1. Sc impurity at the Σ5 (210)[001] symmetric tilt grain boundary in face-centered cubic Cu, most stable site, one solute atom per 0.86 nm²: r²SCAN shortest Sc-Cu distance from the solute 2.57 Å, Bader charge of the Sc solute 1.60 e, Voronoi volume of the Sc solute 14.7 Å³